Formula	Case	Theory	Wiberg bond order of the Pd–N(amine) bond
[Pd(C2H8N2)2]²⁺ dissolved in water	square planar, singlet, ligand bound by 4 amine N; ligand, in any protonation state: ethylenediamine	ωB97M-V/SMD//B3LYP-D4 with no outer waters	0.38